[DFT-HSE06] β-silicon nitride (P6_3/m, no. 176), (V_N–O_N) defect complex, in its lowest form at each charge (remark: not checked against measurements): relaxation volume ΔV_rel of the 0 charge state = -0.6 Å3, dE_f/dε for biaxial strain in the (001) plane, tension positive, q = 0 = -77 meV/%, strain sensitivity of the defect formation energy under [100] uniaxial tensile stress, signed minimum over orientations (q = 0) = -179 meV/%, rate of change of the formation energy with uniaxial-stress tensile strain along [100], q = 0, highest value over orientations = 161 meV/%
[ωB97X-D3(BJ)] gaseous Sb(CF3), name: (trifluoromethyl)antimony: Sb partial atomic charge (Hirshfeld) = 0.19 e, total Hirshfeld charge of the CF₃ fragment = -0.19 e, Sb Hirshfeld spin population = 1.90, Hirshfeld spin population of the trifluoromethyl group = 0.10
[ωB97M-V/SMD//B3LYP-D4] Si-O hydrolysis aided by F⁻ (aqueous, SiO2 modeled as the cluster SiF3-OSiH3), 3 further explicit waters, etchant at 1 mol/L, associative path (remark: this method missed its lab check; in ωB97M-V/SMD it lies below a neighboring minimum, so is no barrier from that side): Gibbs free energy of TS3 (2 H transfers) relative to the separated reactants at 25 °C = -0.4 kJ mol⁻¹, Gibbs free energy of the fifth transition state (3 H transfers) relative to the separated reactants at 25 °C = 21.9 kJ mol⁻¹
[r2SCAN+rVV10] wurtzite GaN with Mg on 16.7% of the cation sites and Hf on 16.7% of the cation sites, stress-free, one quasi-random Ga32Mg8Hf8N48 cell (remark: this method missed its lab check): basal-plane high-frequency permittivity ε∞,11, 3 ∥ c = 5.57, extraordinary component of the high-frequency dielectric tensor, E ∥ c = 5.76
[ωB97M-V//ωB97X-D3(BJ)] the gas-phase dissociation AlCl(NH3)⁻ (in loosely held pieces) → Al(NH3) + Cl⁻ (remark: not checked against measurements; a structure keeps a stray imaginary mode; the ion is at best metastable; a dipole-bound anion wouldn't show in this basis): E_diss at 0 K = 1.46 eV
[HSE06 on r2SCAN geometries] amorphous Ga-Zn oxide (Ga:Zn = 1:1), Zn atom (neighbours O at 1.88, 1.99 and 2.38 Å; nearest metal Ga at 3.11 Å; 1.89 Å from the defect) with the most spin in its sphere at an O vacancy (charge +1; the missing O was bonded to 1 Ga and 3 Zn; nearest metals Zn at 1.9 Å, Zn at 2.0 Å, Zn at 2.1 Å, Ga at 2.1 Å and Ga at 3.2 Å) (remark: a learned potential made the glass; this form is never the stable one in HSE06): local s spin magnetization inside the PAW sphere = 0.083 electrons, p-orbital spin population in the atom's PAW sphere = 0.051 electrons, spin-up minus spin-down d occupation in the atom's PAW sphere = 0.003 electrons
[transition-state theory on optB88-vdW//r2SCAN+rVV10] clean C54-TiSi2(001) surface, acetic acid adsorbed, 1.57 nm² cell, gas at 10 Pa (remark: not checked against measurements; includes a rearrangement of the surface; the slab has a lower form): log10 of the equilibrium fractional coverage by the intact molecule at 250 °C, ignoring reactions = 0.0
[RPBE//rev-vdW-DF2] surface reaction MoO(OH)F2(ads) + H(ads) → MoOF2(ads) + H2O(ads) on Mo(110) (remark: the saddle is only one stage's, and another may be higher; DFT didn't follow the whole path): ΔE‡ from the separately adsorbed reactants = 1.65 eV
[HISS] m-hafnium oxide, Ru_Hf center, net spin 1 μB at charge -3 and 0 μB at charge -4, in a metastable form at charge -3 (remark: one charge is never the lowest (negative U); a lower electronic state was found; the carrier changes its orbital on the way; one vibration describes it poorly; the host also self-traps holes; such barriers missed their lab check, and real ones can be far lower): Marcus barrier height for hole trapping at the defect with charge -4 = 1.78 eV
[a collision-limit estimate on ωB97M(2)//PBE0-D3(BJ)] gas-phase reaction SnH3(NCO) → SnH3 + NCO (remark: not checked against measurements): log10 of an upper bound on the high-pressure rate constant in s⁻¹ at 200 °C = -25.2, log10 of an upper bound on the high-pressure rate constant in s⁻¹ at 300 °C = -17.8, log10 of an upper bound on the high-pressure rate constant in s⁻¹ at 400 °C = -12.5
[DFT-HSE06] interstitial H near the interface of Al2O3 on GaN(0001), 0.6 Å into the amorphous Al2O3 from interface 1, the Ga face, (0001), of GaN against Al2O3, bonded to 1 O at charge +1, bonded to 1 Al at charge -1, Fermi level at the VBM of GaN, against H2 molecules (remark: one site in one model; its depth differs with its charge; not checked against measurements): defect formation energy in charge state +1 = -2.19 eV, defect formation energy in charge state -1 = 3.80 eV
[HSE06 on r2SCAN+rVV10 geometries] TiO2:Y (α-PbO2 structure, 2 Y_Ti and 1 V_O in the 8-f.u. cell), lowest arrangement found, stress-free (remark: the same calculation in r2SCAN+rVV10 missed its lab check; the α-PbO2-type cell is probably only metastable; the α-PbO2-type cell is partly reconstructed; these methods wrongly put other TiO2 phases below rutile; the α-PbO2-type cell's phonons weren't tested): relative energy (rutile = 0) = -55.7 meV per formula unit
[DFT-HSE06] cubic diamond (carbon), V_C center, charge -2, spin 1, about C3v symmetry, nucleus: C with 4 C at 1.54 to 1.55 Å, 2.45 Å from the atom with the most spin, mean of 6 alike: smallest-magnitude principal value of the ¹³C hyperfine tensor = 13.1 MHz, middle principal component of the carbon-13 HFC tensor (ordered by magnitude) = 13.2 MHz, ¹³C hyperfine tensor eigenvalue with the largest absolute value = 18.8 MHz, part of the ¹³C hyperfine constant a_iso due to core-electron spin polarization = -1.66 MHz
[CCSD(T)-corrected RPA+rSE//r2SCAN+rVV10] NH3 adsorbed on amorphous SiO2 with 4.1 F per nm², coverage 0.69 per nm², intact (remark: not checked against measurements; one small patch, and a learned potential made the glass; the surface is metastable, as it has a lower form): adsorption energy (negative if bound) = -0.53 eV
[r2SCAN+rVV10] Si0.5Ge0.5(100)-(2×1) with the single dangling bond of every dimer atom passivated by H, band of the bend of GeH bonded to Ge and two Si (2 modes per cell) at the reacting site after the step Si-H* + Hf(NMe2)4 → Si-Hf(NMe2)3* + HNMe2, 1.2 nm² cell (remark: one random arrangement of the alloy; the product may have lower forms): intensity-weighted band center in the harmonic approximation = 560 cm⁻¹, harmonic band position after H → D exchange = 402 cm⁻¹
[r2SCAN+rVV10] RuCp2 adsorbed on TiN(111), with a full layer of NH in the places of the next N, coverage 1.08 per nm², intact (remark: not checked against measurements; an idealized termination): adsorption energy (negative if bound) = -0.63 eV